DFT results

- Fe3 Pd2 Pt1 (110) (P4/mmm, tetragonal), slab thickness = 3.8 Å: DFT (PBEsol) magnetic moment 1.8 μ_B/atom
- Nb1 Ni1 O4 (P2/c, monoclinic): HSE06 hybrid DFT magnetic moment 0.2 μ_B/atom